Crystal; Symmetry; Theory; Remark; Result
Ba8Sb4H2O; I4/mmm; r2SCAN+rVV10; -; bulk modulus 37 GPa
Mg2HgZnSe4; I-42m; r2SCAN+rVV10 and r2SCAN; -; "strongest Raman line 166 cm-1; strongest Raman line percent of area 75; strongest Raman line efficiency 700 ×10⁻⁹ per cm per sr; total Raman efficiency 930 ×10⁻⁹ per cm per sr; mean electronic permittivity 5.93"
SrGaSn; P63/mmc; PBEsol + SOC; -; "superconducting temperature at other mu star (0.10) 0.00 K; superconducting temperature at other mu star (0.16) 0.00 K"
ordered Hf0.5Ti0.5S3; Pm; r2SCAN + SOC; The undoped crystal's own electrons and holes change the coefficient by 10 μV/K or more up to 10¹⁹ per cm³ at 900 K, and the second set's often at heavier doping and lower temperature too. Those values hang on the gap, and on giving electrons and holes the same relaxation time. r2SCAN usually makes a gap too narrow. HSE06 gives these bands a gap of 1.46 eV; "undoped Seebeck coefficient (600 K) 44 μV/K; undoped Seebeck coefficient (900 K) 47 μV/K"